Simulation summary

formula, system, method, remark, Ti 2p3/2 BE shift from the substrate signal [eV], Ti 2p3/2 initial-state shift vs. the substrate line [eV], final-state relaxation term in BE(Ti 2p3/2) − BE(substrate Ti 2p3/2) [eV]
bare anatase TiO2(101), "surface Ti atom (bonded to 5 O, and to F of the adsorbate; 0.7 Å below the adsorbate-free surface's top heavy atom; one of 2 alike) beside intact adsorbed MoF6, coverage 0.86 per nm²", r²SCAN ΔSCF on r²SCAN+rVV10 geometries, "its lab check passed, but had no case like this; at best metastable, as a reacted form is lower; less sure for a transition metal in a compound", 0.02, -0.19, 0.21